HSE03 predicts that Si substituting for P in Ba4Au2AsP [P2/m] (1 in 4) (remark: doubtful) has a calculated largest E_g near the Fermi energy of 0.631 eV and a calculated E_LUMO − E_HOMO of 0.631 eV.